Computed values

| crystal | symmetry | theory | vibrational free energy (50 K) [meV/atom] | vibrational free energy (100 K) [meV/atom] | vibrational free energy (200 K) [meV/atom] | vibrational free energy (298 K) [meV/atom] | vibrational free energy (600 K) [meV/atom] | vibrational free energy (1000 K) [meV/atom] |
|---|---|---|---|---|---|---|---|---|
| O₆Pt₂Sr₃ | C2/c, #15 | r2SCAN meta-GGA | 55 | 53 | 41 | 20 | -81 | -272 |
| Ba4Ga2Te2S5 | P4/mbm | r2SCAN+rVV10 | 27 | 22 | -2 | -36 | -184 | -439 |
| MnPtSe4 | C2/m | r2SCAN+rVV10 | 30 | 25 | 6 | -25 | -162 | -404 |
| AlNi₄Zr₅ | P4/m, #83 | r2SCAN meta-GGA | 30 | 26 | 7 | -23 | -158 | -397 |
| FeLa₃O₇ | Cmcm, #63 | r2SCAN+U | 53 | 50 | 38 | 18 | -84 | -276 |
| LaSiP3 | P21/c | r2SCAN meta-GGA | 47 | 44 | 30 | 7 | -103 | -308 |
| F₁₉Sr₄Zn₆ | I23, #197 | r2SCAN meta-GGA | 39 | 37 | 22 | -3 | -120 | -335 |
| BiIrMnO₆ | P4₂nm, #102 | r2SCAN+U | 61 | 59 | 49 | 31 | -61 | -239 |
| C₂InKO₆ | R3̄, #148 | r2SCAN meta-GGA | 100 | 98 | 88 | 72 | -9 | -166 |
| BaCuSeTe₂Y | Cmcm, #63 | r2SCAN+rVV10 | 19 | 13 | -15 | -54 | -218 | -496 |
| Cl₅GdNa₂ | Pnma, #62 | r2SCAN meta-GGA | 24 | 19 | -5 | -41 | -193 | -455 |
| AsBaMnO₆ | P312, #149 | r2SCAN+U | 67 | 66 | 56 | 39 | -49 | -221 |
| AlAuS₂ | P6₃/mmc, #194 | r2SCAN meta-GGA | 44 | 40 | 24 | -2 | -120 | -336 |
| thiospinel nickel cobalt sulfide | - | r2SCAN meta-GGA | 49 | 48 | 38 | 19 | -79 | -266 |
| AgInSeTe | Cc, #9 | r2SCAN+rVV10 | 19 | 10 | -21 | -63 | -237 | -527 |
| alpha-BaCu₂S₂ | - | r2SCAN meta-GGA | 27 | 23 | 1 | -33 | -177 | -429 |
| M-LiO₈Ta₃ | - | r2SCAN meta-GGA | 70 | 68 | 60 | 44 | -40 | -206 |
| Be₃Ge₃Mn₄O₁₂S | P4̄3n, #218 | r2SCAN+U | 79 | 78 | 69 | 55 | -24 | -182 |
| Co₂Te₄Zn | Fd3̄m, #227 | r2SCAN meta-GGA | 29 | 25 | 4 | -27 | -166 | -409 |
| BaBiO₆Pt | P312, #149 | r2SCAN meta-GGA | 56 | 53 | 40 | 18 | -87 | -282 |
| Ag₂In₂SSe₃ | C2, #5 | r2SCAN+rVV10 | 23 | 16 | -12 | -51 | -215 | -491 |
| Nb2CS MAX phase | P63/mmc | r2SCAN meta-GGA | 55 | 53 | 41 | 21 | -78 | -267 |
| calcium pyroniobate | P1̄, #2 | r2SCAN meta-GGA | 66 | 64 | 54 | 36 | -56 | -232 |
| AuCu₂InS₄ | I4̄2m, #121 | r2SCAN meta-GGA | 33 | 27 | 6 | -26 | -166 | -410 |